Calculated properties

With HSE06+D3, we obtain for Sb2Te3 (Pnma) a calculated minimum direct band gap of 0.91 eV, a ρ of 6.81 g/cm3 and an E_compound − E_competing phases of 34 meV per atom. As measured, Sb2Te3 (R-3m) has a density of 6.5 g/cm³ (300 K). Calculations on gupeiite (Fe3Si) with r2SCAN+DMFT at 600 K with a fixed double counting, paramagnetic, with an assumed rate for phonons yield a paramagnetic ρ_DMFT(600 K) of 168 μΩ-cm and a DMFT thermopower in the paramagnetic state at 600 K of -16 uV/K. With r2SCAN, we obtain for La3IrSn(011) surface (Pnma, no. 62) an E_surf of 0.83 J/m2. Calculations on PtAsP (P213, no. 198) with HSE06 yield a calculated E_gap of 1.17 eV. With r2SCAN+U, we obtain for Dy3CrO6 (R-3, no. 148) (remark: without scattering by spins) a lattice thermal conductivity along the a axis at room temperature from the Boltzmann transport equation with r2SCAN+U of 13.33 W/m·K, a r2SCAN+U phonon thermal conductivity in the b direction at room temperature from the Boltzmann transport equation of 13.33 W/m·K, a κL along c at room temperature (r2SCAN+U, phonon BTE) of 10.71 W/m·K, a r2SCAN+U Boltzmann-transport lattice thermal conductivity κl along the highest-κ direction at room temperature of 13.33 W/m·K and a κl,avg (300 K, isotopically pure, BTE, r²SCAN+U) of 12.50 W/m·K. With r2SCAN+rVV10, we obtain for inverse spinel Mg2SnO4 (Imma, no. 74) a ρ of 4.80 g/cm3, an E_compound − E_competing phases of 10 meV per atom and a cohesive energy per atom of 5.18 eV per atom. Experimentally, Mg2SnO4 (spinel, Fd-3m) has a density of 4.864 g/cm³ (X-ray density). With HSE06+D3, we obtain for Sr(SH)I (Pnma, no. 62) a calculated minimum direct band gap of 4.07 eV, a ρ of 4.14 g/cm3 and an E_compound − E_competing phases of 18 meV per atom. With r2SCAN, we obtain for LiGaMo2O8(001) surface (P-1, no. 2) an E_surf of 0.36 J/m2. With r2SCAN+U, we obtain for Mn3Fe4(PO4)6 (P-1, no. 2) a largest atomic magnetic moment of 4.27 μ_B, a saturation magnetization of 0.00 T and an energy change from FM to the most stable non-FM ordering of -24.2 meV per magnetic atom. With r2SCAN, we obtain for Y11Ag4In9 (Cmmm, no. 65) a ρ of 6.68 g/cm3, an E_compound − E_competing phases of 8 meV per atom, a cohesive energy per atom of 3.82 eV per atom and a total DOS at the Fermi energy of 0.59 per eV per atom. Calculations on Y3C (R-3m, no. 166) (spin-orbit: if heavy) with phonons alone in r2SCAN, at 300 K yield a phonon contribution to the electrical resistivity at room temperature at the r2SCAN level, with any spin-orbit coupling (SOC) correction included of 130.38 μΩ-cm and an electron λ_mfp (300 K, r2SCAN, any SOC correction applied) of 2.5 nm. Calculations on PrPa2O6(0001) surface (P-3m1, no. 164) with r2SCAN yield an E_vac − EF of 2.96 eV. Calculations on the (311) surface of LaOS (Cmce) with r2SCAN yield an E_surf of 0.69 J/m2. Calculations on NdCoSi2 (Cmcm, no. 63) with r2SCAN with the coupling to phonons yield a r2SCAN electronic specific heat coefficient γ, including any spin-orbit correction of 6.86 mJ/(mol K²). With PBEsol, we obtain for WPd2(015) surface (Immm, no. 71) an E_vac − EF of 5.09 eV. With r2SCAN, we obtain for Ca2ZnSi3 (Fmmm, no. 69) a net magnetic moment μ of 0.00 Bohr magnetons per atom.